Al2YLuO6 (P4/mmm, no. 123), at 4.5 GPa / LAK / hole effective mass (harmonic mean over directions): 0.763 m_0
BiSb3Se3Te3 (R3m) / optB88-vdW (remark: doubtful: the gap is so narrow that the bands may be inverted) / hole effective mass (harmonic mean over directions): 0.215 m_0
HfNF (F-43m, no. 216) / DFT-PBEsol (remark: doubtful) / hole effective mass (harmonic mean over directions): 1.281 m_0
Zr2TiO6 (P-3m1) / DFT-PBE / hole effective mass (harmonic mean over directions): 0.722 m_0
HfBi2PbO6 (R3, no. 146), using the PbBi2TiO6 cell parameters / DFT (LDA) / hole effective mass (harmonic mean over directions): 0.797 m_0
Hf2ZrSnS8 (I-42m) / DFT-r2SCAN / hole effective mass (harmonic mean over directions): 0.660 m_0
Sc5Al2N7 (C2/m) / LAK / hole effective mass (harmonic mean over directions): 0.421 m_0
Zn6CdO7 (Imm2, no. 44) / DFT-PBE / hole effective mass (harmonic mean over directions): 0.255 m_0
AlIn3N4 (Pm, no. 6), under biaxial strain of -1.5% in the (001) plane / LAK / hole effective mass (harmonic mean over directions): 0.375 m_0
Ga3AlO6 (Cm, no. 8) / DFT-PBE / hole effective mass (harmonic mean over directions): 3.228 m_0
GeSi2O6 (C222, no. 21), at 12 GPa / DFT (LDA) (remark: doubtful) / hole effective mass (harmonic mean over directions): 1.760 m_0
BaCaHfZrO6 (I-4), +1% biaxial strain in the (100) plane, other dimensions held / DFT-PBEsol / hole effective mass (harmonic mean over directions): 1.285 m_0 / energy relative to the unstrained structure: 3.107 meV per atom / average in-plane stress (σ_xx + σ_yy)/2 (tensile > 0): 3.910 GPa
CuLiO (I4/mmm, no. 139), [110]–[001] shear strain: +2.25% / PBEsol+D3(BJ) / hole effective mass (harmonic mean over directions): 2.585 m_0 / energy relative to the unstrained structure: 0.401 meV per atom / shear stress: 0.500 GPa
Ge5SiN8 (F-43m, no. 216), under biaxial strain of -2% in the (001) plane / DFT-PBEsol / hole effective mass (harmonic mean over directions): 0.694 m_0
HfSSe (P3m1, no. 156) / PBE+D3(BJ) / hole effective mass (harmonic mean over directions): 0.288 m_0
Ge2SSe, two-dimensional (2D) nanosheet / DFT-PBEsol / hole effective mass (harmonic mean over directions): 0.325 m_0
Pb5S2Se3 (R-3m, no. 166) / DFT-PBE (remark: doubtful) / hole effective mass (harmonic mean over directions): 0.139 m_0
Sn2ZnCdO6 (R3, no. 146) / DFT-PBE (remark: doubtful) / hole effective mass (harmonic mean over directions): 2.687 m_0
3C-SiC (F-43m, no. 216), +1.5% (001) biaxial strain, out-of-plane dimension fixed / GFN1-xTB (tight binding) / hole effective mass (harmonic mean over directions): 0.891 m_0 / energy relative to the unstrained structure: 7.252 meV per atom / average in-plane stress (σ_xx + σ_yy)/2 (tensile > 0): 6.662 GPa; vs lab value: unstrained SiC (3C, F-43m): hole mass = 0.45 m_e
BiSb5Se9, two-dimensional (2D) nanosheet, uniaxially strained in-plane by +2.4%, normal to a shortest lattice vector / WC (remark: doubtful) / hole effective mass (harmonic mean over directions): 0.630 m_0
ZrLi4S3O (Cmc21, no. 36), uniaxial strain ∥ [100]: +1.6%, transverse dimensions constant / DFT-PBE / hole effective mass (harmonic mean over directions): 1.215 m_0 / energy relative to the unstrained structure: 0.716 meV per atom / uniaxial stress (+ tensile, − compressive): 1.001 GPa
ZnSn2CdO4 (P4mm, no. 99), at 1.5 GPa / DFT (LDA) / hole effective mass (harmonic mean over directions): 1.094 m_0
CuC5N3H4S (P21), -1% biaxial strain in the (001) plane / PBE+D3(BJ) (remark: doubtful) / hole effective mass (harmonic mean over directions): 1.389 m_0
SiZr2GeO8 (Pmm2, no. 25), at 0.5 GPa / PBE+D3(BJ) (remark: doubtful) / hole effective mass (harmonic mean over directions): 1.324 m_0